Calculated properties

1. silicon (100)-(2×1) surface whose dimers each carry one NH2 and one H, with NH2 always on the same side of the row, etch step (*Si)2(*SiH)Si(NH2) + HF(g) → (*Si)2(*SiH)SiF + NH3(g) (HF replacing NH2), computational cell spanning 1.18 nm² in the surface plane: HSE06-D3(BJ)//r²SCAN+rVV10 (remark: not checked against measurements) adsorption energy before reaction (negative if bound) -0.74 eV, reaction energy (from the separated reactants to the separated products) -0.74 eV, reaction energy (from the separated reactants to the adsorbed products, before desorption) -1.08 eV, desorption energy of the gaseous product 0.34 eV
2. α-cristobalite SiO2(101) surface with 4.9 NH2/nm², reaction N-H* + AlMe3 → N-AlMe2* + CH4 (first ligand exchange), calculated in a cell of 1.63 square nanometers: r²SCAN+rVV10 (remark: not checked against measurements; the surface is metastable, as it has a lower form) adsorption energy before reaction (negative if bound) -1.56 eV, reaction energy (from the separated reactants to the separated products) -1.55 eV, reaction energy (from the separated reactants to the separated products, at the best site found) -2.19 eV, reaction energy (from the separated reactants to the adsorbed products, before desorption) -1.76 eV, desorption energy of the gaseous product 0.21 eV
3. reaction Ru(acac)2(CO)2(g) + 18 O3(g) → Ru(s) + 12 CO2(g) + 7 H2(g) + 18 O2(g), acac: acetylacetonate: RPBE//rev-vdW-DF2 (remark: this method missed its lab check, putting depositions too far uphill) electronic reaction energy -61.37 eV, reaction free energy with each gas at 1 bar (200 °C) -73.92 eV, reaction free energy with each gas at 1 bar (300 °C) -76.32 eV, reaction free energy with each gas at 1 bar (400 °C) -78.68 eV
4. Rh adatom on a free-standing 1H-MoS2 monolayer containing a single top-layer S vacancy: rev-vdW-DF2 on r²SCAN+rVV10 geometries (remark: not checked against measurements) barrier to pass through the sheet from where it lands (from above) 4.75 eV, barrier to pass through the sheet from where it lands (from below) 3.12 eV
5. baddeleyite (ZrO2), O_i center, q = -1, S = 1/2, approximately C1 symmetry: HSE06 hybrid DFT (remark: this charge is never the stable one) net spin on all the O atoms 1.05 electrons, net spin on all the Zr atoms -0.05 electrons
6. hexagonal La2O3, Al_La–V_O pair, ground-state configuration in each charge state: HSE06 hybrid DFT (remark: not checked against measurements) transition level above valence band (+2/+1) 3.78 eV, pressure coefficient of the transition level's height above the valence band (+2/+1) -4 meV/GPa, pressure coefficient of the transition level's depth below the conduction band (+2/+1) 10 meV/GPa
7. gas-phase dissociation ZrCl3(SMe)⁺ → ZrCl3⁺ + SMe: ωB97M-V//ωB97X-D3(BJ) (remark: not checked against measurements) dissociation energy at 0 K 2.20 eV
8. a-InGaZnO4 (cooling rate 270 K/ps), O atom (bonded to 3 In and 1 Zn; 3.03 Å from the defect) at interstitial H (charge -1; as H on metal; nearest metals In at 1.8 Å, Zn at 2.0 Å, Zn at 2.5 Å, Ga at 3.2 Å and Zn at 3.2 Å): r2SCAN meta-GGA (remark: not checked against measurements; a learned potential made the glass; usually not the lowest form at this charge; includes a lasting rearrangement of the glass; without the cell's charged background, about 0.2 eV higher per unit of positive charge; with the core hole its sign may differ) initial-state O 1s binding-energy shift (relative to its element's mean in the defect-free film) 0.36 eV, initial-state O 1s binding-energy shift (relative to the same atom without the defect) -0.07 eV
9. 5-layer MoS2 slab with the stacking sequence AbA-BcB-AbA-CaC-AbA, atomic planes listed from the bottom, A/B/C for anions and a/b/c for cations: optB86b-vdW (remark: not checked against measurements) mean electrostatic potential at layer 2's atoms minus layer 1's (from the bottom) -48.8 mV, mean electrostatic potential at layer 3's atoms minus layer 2's (from the bottom) 58.0 mV, mean electrostatic potential at layer 4's atoms minus layer 3's (from the bottom) 58.3 mV, mean electrostatic potential at layer 5's atoms minus layer 4's (from the bottom) -65.6 mV
10. gas-phase dissociative electron attachment e⁻ + SnCpCl3 → SnCl3⁻ + Cp: ωB97M-V//ωB97X-D3(BJ) (remark: not checked against measurements) thermochemical threshold energy at 0 K -1.89 eV
11. phosphorus on the Al sublattice at the Σ3 (112)[1-10] symmetric tilt grain boundary in NiAl with the CsCl structure, solute coverage 2.49 atoms/nm²: LAK + Landauer transport (remark: the same calculation in r2SCAN missed its lab check on pure metals' clean boundaries; may not be converged) specific resistance added to the clean boundary's 0.129 fΩ m², specific resistance 0.435 fΩ m², mean electron reflection probability 31.3 %, Landauer conductance per area 0.7185 ×10¹⁵ S/m²
12. β-Si3N4, Pt_i center: r²SCAN with HSE06 band edges (remark: a lower state may be missing; spin-orbit coupling matters here, and is left out; less sure for a partly filled d or f shell; the host's gap may be too narrow) transition level above valence band (+2/+1) 1.10 eV, transition level below conduction band (+2/+1) 4.67 eV, transition level above valence band (+1/0) 1.89 eV, transition level below conduction band (+1/0) 3.88 eV, transition level above valence band (0/-2) 4.01 eV, transition level below conduction band (0/-2) 1.75 eV
13. bare monoclinic HfO2(-111), one impact of a neutral 5 eV O atom, incident along the normal, on a line that passes 0.80 Å from O 1.2 Å below the top and 1.59 Å from Hf 1.2 Å below the top, slab at 0 K, at the moment of the greatest force on the projectile: r²SCAN molecular dynamics (remark: one trajectory, not a mean) force on the projectile 17.3 eV/Å, distance from the projectile to the nearest O atom 1.22 Å, depth of the projectile (below the host's highest atom, negative above it) 0.46 Å
14. interstitial O in non-crystalline In-Ga oxide of metal ratio In:Ga = 2:1, net charge -1, bond distances: O-Ga 1.89 Å, O-In 2.19/2.28 Å: r2SCAN meta-GGA (remark: a learned potential made the glass) Bader charge of that O -1.05 e
15. NaTaO3 perovskite, (001) film, -1% biaxial epitaxial strain, Pnma, apc ≤ bpc: r²SCAN+rVV10 (remark: not checked against measurements) lattice constant a 3.829 Å, lattice constant b 3.829 Å, lattice constant c 3.890 Å, volume per formula unit 57.02 Å³, mean bond angle at the anions that join octahedra 154.3 degrees
16. fluorinated monoclinic HfO2(-111), with 18.3 F per nm², reaction Hf* + 4 F* + 2 NH3(g) → Hf vacancy + HfF4(NH3)2(g) at a top Hf atom (originally bonded to already come out onto the surface, 6.3 Å from its site, and has 6 F), in a rebuilt form of the surface, 1.31 nm² cell: r²SCAN+rVV10 (remark: not checked against measurements; the surface has many rebuilt forms, and lower ones may exist; the surface is metastable, as it has a lower form) overall reaction energy per atom removed 0.81 eV
17. CsC8 [P6/mmm], r2SCAN structure: LAK + Boltzmann transport with a constant mean free path (remark: the same calculation in r2SCAN missed its lab check; so anisotropic that a polycrystal's value can lie far from the mean) apparent carrier density from the size of the mean Hall coefficient at 295 K 1.31 ×10²² cm⁻³, Hall mobility at 295 K per nm of mean free path 2.11 cm²/(V s)
18. amorphous In-Ga-Zn-O (In:Ga:Zn = 1:2:1), O atom (neighbours In at 2.05 Å (which has 5 O), In at 2.11 Å (5 O), In at 2.14 Å (4 O); 3.02 Å from the defect) at an O vacancy (charge 0; the missing O was bonded to 1 In and 2 Ga; nearest metals In at 1.6 Å, Ga at 1.7 Å, Ga at 2.9 Å, In at 3.1 Å and Zn at 3.4 Å), broadened by 1 eV, energy scale aligned to the experimental peak of ZnO: r²SCAN with half a core hole (remark: such values missed their lab check; a learned potential made the glass; includes a lasting rearrangement of the glass) onset of the O K-edge absorption (where the cross-section reaches 0.25 Mb) 530.73 eV, centroid of the O K-edge absorption (over 528 to 548 eV) 538.46 eV, peak energy of the O K-edge absorption (1st of 2 peaks) 532.1 eV, peak energy of the O K-edge absorption (2nd of 2 peaks) 540.5 eV
19. antiparallel bilayer PtS2 with AbC AcB stacking, biaxial strain ε = -2%, site order: bottom to top, uppercase = anion: HSE06 on r²SCAN+rVV10 geometries (remark: not checked against measurements) valence band maximum relative to the vacuum above (at 0.26 of the way from Γ to K) -6.480 eV, share of the valence band maximum on layer 1 from the bottom 54 %, share of the valence band maximum on layer 2 from the bottom 46 %, conduction band minimum relative to the vacuum above (at 0.71 of the way from Γ to K) -4.417 eV, share of the conduction band minimum on layer 1 from the bottom 29 %, share of the conduction band minimum on layer 2 from the bottom 71 %
20. the gas-phase dissociation Rh(Me-amd)(CO)⁻ → Rh(Me-amd)⁻ + CO, Me-amd: N,N'-dimethylacetamidinato: ωB97M-V//ωB97X-D3(BJ) (remark: not checked against measurements; a ground state's spin is unsure) dissociation energy at 0 K 2.93 eV
21. pair of neutral Ar and As atoms in vacuum, lowest-lying state found, measured from the free-atom dissociation limit: scalar-relativistic r²SCAN (remark: not checked against measurements) interaction energy (0.5 Å apart) 1154.5 eV, interaction energy (0.6 Å apart) 632.1 eV, interaction energy (0.7 Å apart) 377.5 eV, interaction energy (0.8 Å apart) 242.5 eV, interaction energy (0.9 Å apart) 161.6 eV, interaction energy (1 Å apart) 108.9 eV
22. F_O in amorphous In-Zn oxide (In:Zn = 5:1), O site, originally CN = 3 with r(O–In) = 2.04, 2.11, 2.15 Å: HSE06 hybrid DFT (remark: a learned potential made the glass; not checked against measurements; one site in one model) reaction energy of filling the O vacancy (negative if favourable) (from ½F2, charge 0 when empty and +1 when filled, Fermi level at the conduction band minimum) -4.80 eV, reaction energy of filling the O vacancy (negative if favourable) (from ½F2, charge +2 when empty and +1 when filled, Fermi level at the conduction band minimum) -4.23 eV
23. polar dissociation of an isolated SiF(OH) molecule to Si(OH)⁺ and F⁻ by electron impact: r²SCAN-D4//ωB97X-D3(BJ) (remark: not checked against measurements) thermochemical threshold energy at 0 K 9.95 eV
24. InP (indium phosphide), Au_In center, overall spin moment 2 μB when the defect charge is 0, 1 μB when it is -1: DD-r²SCAN (remark: the spin is unsure; such values missed their lab check) relaxation energy (charge 0, from the geometry of charge -1) 0.13 eV, Huang Rhys factor (charge 0, from the geometry of charge -1) 11, effective phonon energy (charge 0, along the 0/-1 configuration coordinate) 10 meV, relaxation energy (charge -1, from the geometry of charge 0) 0.14 eV, Huang Rhys factor (charge -1, from the geometry of charge 0) 11, effective phonon energy (charge -1, along the 0/-1 configuration coordinate) 10 meV
25. polar orthorhombic (Pca21) HfO2 with Ca on 3.12% of the cation sites and compensating vacancies on 1.56% of the O sites, (111) film at -2% biaxial strain, one quasi-random Hf31CaO63 cell, uniform polarization reversal with oxygen crossing the cation planes, through Pbcm: r2SCAN meta-GGA (remark: the same calculation in r2SCAN+rVV10 missed its lab check; real films switch at far lower fields) intrinsic coercive field from the path's steepest slope (forward) 18.9 MV/cm, intrinsic coercive field from the path's steepest slope (backward) 21.3 MV/cm
26. the reaction Mo(NH3)Cl5* → MoCl5* + NH3* on Mo/N-terminated β-Mo2N(001): harmonic transition-state theory on rev-vdW-DF2 (remark: this method missed its lab check on barriers; only an estimate, as no saddle converged) log10 of the forward rate constant in s⁻¹ (200 °C) 8.5, log10 of the forward rate constant in s⁻¹ (300 °C) 9.3, log10 of the forward rate constant in s⁻¹ (400 °C) 9.9
27. wurtzite Zn0.67Mg0.33O with Zr on 2.08% of the cation sites and compensating vacancies on 2.08% of the cation sites, stress-free, one quasi-random Zn30Mg16ZrO48 cell: DFT-LDA (remark: not checked against measurements) lattice constant a 3.231 Å, lattice constant c 5.045 Å
28. binding of the HO2⁻ anion to [Ca(H2O)8]²⁺ yielding [Ca(HO2)(H2O)6]⁺ + 2 H2O in water, ligand, in any protonation state: peroxide: ωB97M-V/SMD//B3LYP-D4 with 12 explicit outer waters (remark: this method missed its lab check; the method's mean absolute error on like measurements is 1.8 log units) log10 of the binding constant at 25 °C 3.9, standard Gibbs energy of reaction at 25 °C -22.0 kJ/mol
29. 180° domain wall parallel to (10-10) in Al0.741Ca0.130Si0.130N (wurtzite, P6_3mc), IDB* zigzag wall, one random alloy configuration, 216-site supercell: PBEsol on r²SCAN+rVV10 geometries (remark: not checked against measurements) wall energy 156 mJ/m², mean barrier for the wall to move one step, held flat 554 mJ/m²
30. Ga-site Sn near the a-HfO2/a-InGa3Zn2O8 interface, d_int = 1.4 Å (in a-InGa3Zn2O8, from interface #1): HISS (remark: one site in one model; shallow levels aren't counted; includes a wider rearrangement of the stack) stable charge across the gap of amorphous InGa3Zn2O8 1 e
31. amorphous TiO2 with 4.1×10¹⁴ OH/cm², reaction O-H* + MoCl5 → O-MoCl4* + HCl at a full inhibitor layer of acetylacetone (enol) (bound by Hacac + OH* → C5H7O2* + H2O; 2.0 per nm²), cell footprint 1.46 nm²: r²SCAN+rVV10 (remark: one patch of a glass that a learned potential made) Bader charge of the reacting O atom at the transition state -1.07 e, Bader charge of the reacting H atom at the transition state 0.50 e, Bader charge of the reacting Mo atom at the transition state 2.21 e, Bader charge of the reacting Cl atom at the transition state -0.52 e
32. Mo(111) slab with a NH adsorbate layer, 1.2 nm² of surface per periodic cell: r²SCAN+rVV10//rev-vdW-DF2 mean formation energy per adsorbate (0.8 per nm², against NH3(g) and H2(g)) -0.94 eV, mean formation energy per adsorbate (3.3 per nm², against NH3(g) and H2(g)) -1.06 eV, mean formation energy per adsorbate (5.8 per nm², against NH3(g) and H2(g)) -0.93 eV, mean formation energy per adsorbate (7.5 per nm², against NH3(g) and H2(g)) -0.88 eV